* Si in place of one Mo atom 5.2 Å below the Mo(111) surface: RPBE on rescaled rev-vdW-DF2 geometries (remark: the same calculation in rev-vdW-DF2 missed its lab check on pure metals) substitution energy (Si taken from solid Si, Mo returned to solid Mo) -0.08 eV
* C in place of one Al atom 2.5 Å below the Al/Sc-terminated Al3Sc(111) surface, C relaxes off the site: RPBE on rescaled rev-vdW-DF2 geometries (remark: the same calculation in rev-vdW-DF2 missed its lab check on pure metals) substitution energy (C taken from gaseous CH4 minus 2 H2, Al returned to solid Al) 3.40 eV, segregation energy (from the like site 4.9 Å deep, negative if this site is favored) -0.17 eV
* S in place of one W atom 5.1 Å below the Si-terminated tetragonal WSi2(112) surface, S relaxes off the site: rev-vdW-DF2 (remark: this method missed its lab check on pure metals) substitution energy (S taken from gaseous H2S minus H2, W returned to solid W) 3.94 eV
* substitutional chlorine impurity on a host site 0.7 Å below the stepped (211) face of rhodium, Cl relaxes off the site: rev-vdW-DF2 (remark: this method missed its lab check on pure metals; metastable, as the impurity lies lower away from the site) substitution energy (Cl taken from gaseous HCl minus ½ H2, Rh returned to solid Rh) -0.01 eV, segregation energy (from the like site 4.5 Å deep, negative if this site is favored) -3.45 eV